Task: estimate the r²SCAN+rVV10 result for the etch step (*O)2SiF2 + MeOH(g) → (*O)SiF2(OCH3) + *OH (MeOH breaking the Si-O back bond; once the site has reacted with 1 HF) on a-SiO2 (4.1 OH/nm²) (at the Si that starts bonded to F at 1.57, F at 1.58, O at 1.59 and O at 1.61 Å, whose 1.61 Å bond breaks, 1.45 nm² cell) (remark: one patch of a glass that a learned potential made; one site of one small amorphous model; the surface is metastable, as it has a lower form).
Answer: Si-O distance at the transition state (a bond that the reaction forms) 1.75 Å, O-H distance at the transition state (a bond that the reaction forms) 1.17 Å, scissile O–H bond length in the transition structure 1.24 angstrom, scissile Si–O bond length in the transition structure 1.86 angstrom and ν_imag(TS) (lower bound) 960 cm^-1

Q: What does r²SCAN+rVV10 give for the etch step (*Si)3SiH + H2O(g) → (*Si)3Si(OH) + H2(g) (H2O replacing H) on Si(111) with a full layer of H, one on each top Si atom (1.15 nm² cell)?
A: The interatomic Si-O distance in the activated complex (bond made by the reaction) is 1.89 angstrom, the H-H distance at the transition state (a bond that the reaction forms) is 1.14 Å, the r(O-H) at the TS, bond broken is 1.13 angstrom, the r(Si-H) at the TS, bond broken is 1.78 angstrom and the lower bound on ν‡, the imaginary frequency at the saddle point is 1191 cm^-1.

Task: estimate the r²SCAN+rVV10 result for the reaction SiMe3(OMe) → SiMe3* + OMe* (SiMe3(OMe) = methoxytrimethylsilane) on bare Cu(111) surface (0.88 nm² cell).
Answer: d_TS(Si–O) of the bond cleaved in the reaction 2.10 angstrom and lower bound on the magnitude of the imaginary vibrational frequency at the transition state 139 cm^-1

Q: What does r²SCAN+rVV10 give for the reaction Si(nPr)Cl3 → Si(nPr)Cl2* + Cl* (Si(nPr)Cl3 = trichloro(propyl)silane) on a-Al2O3 (7.2 OH/nm²) (1.11 nm² cell) (remark: one patch of a glass that a learned potential made; the slab has a lower form)?
A: The Si–O separation at the saddle point for the bond that forms is 1.99 angstrom, the Cl–Al separation at the saddle point for the bond that forms is 3.00 angstrom, the d_TS(Si–Cl) of the bond cleaved in the reaction is 2.14 angstrom and the lower bound on the magnitude of the imaginary vibrational frequency at the transition state is 25 cm^-1.

Q: What does r²SCAN+rVV10 give for the reaction C4H12NSi* + H2O → C4H13NOSi + H* at a full inhibitor layer of bis(dimethylamino)dimethylsilane (bound by SiMe2(NMe2)2 + H* → SiC4H12N* + C2H7N; 3.1 per nm²) on amorphous Ta2O5 with 4.7 OH per nm² (1.27 nm² cell) (remark: one patch of a glass that a learned potential made; the slab has a lower form)?
A: The Si–O separation at the saddle point for the bond that forms is 1.83 angstrom, the H–O separation at the saddle point for the bond that forms is 1.87 angstrom, the d_TS(O–H) of the bond cleaved in the reaction is 0.98 angstrom, the d_TS(Si–O) of the bond cleaved in the reaction is 2.21 angstrom and the lower bound on the magnitude of the imaginary vibrational frequency at the transition state is 96 cm^-1.

Task: estimate the r²SCAN+rVV10 result for the etch step (*Ge)(*GeH)(*Si)Si(OH) + H2O(g) → (*Ge)(*Si)Si(OH)2 + *GeH2 (H2O breaking the Si-Ge dimer bond) on Si0.5Ge0.5(100)-(2×1), with one H on each dimer atom (at the Si that starts bonded to O at 1.66, Si at 2.36, Ge at 2.40 and Ge at 2.46 Å, whose 2.46 Å bond breaks, 1.22 nm² cell) (remark: one random arrangement of the alloy).
Answer: Si-O distance at the transition state (a bond that the reaction forms) 1.92 Å, Ge-H distance at the transition state (a bond that the reaction forms) 2.37 Å, scissile O–H bond length in the transition structure 0.99 angstrom and scissile Si–Ge bond length in the transition structure 3.09 angstrom

Task: estimate the r²SCAN+rVV10 result for the etch step (*N)2(*NH)SiF + H2O(g) → (*N)2SiF(OH)···*NH2 (H2O adding across the Si-N back bond (to *NH)) on (0001) surface of β-Si3N4 terminated by OH (6.0 nm⁻²) and NH (6.0 nm⁻²) (1.50 nm² cell) (remark: the surface is metastable, as it has a lower form).
Answer: Si-O distance at the transition state (a bond that the reaction forms) 1.83 Å, N-H distance at the transition state (a bond that the reaction forms) 1.33 Å, scissile O–H bond length in the transition structure 1.17 angstrom and ν_imag(TS) (lower bound) 1150 cm^-1

Task: estimate the r²SCAN+rVV10 result for the reaction Si(nPr)(OMe)3 → Si(nPr)(OMe)2* + OMe* (Si(nPr)(OMe)3 = trimethoxy(propyl)silane) on bare W(110) (1.13 nm² cell).
Answer: d_TS(Si–O) of the bond cleaved in the reaction 2.58 angstrom and lower bound on the magnitude of the imaginary vibrational frequency at the transition state 180 cm^-1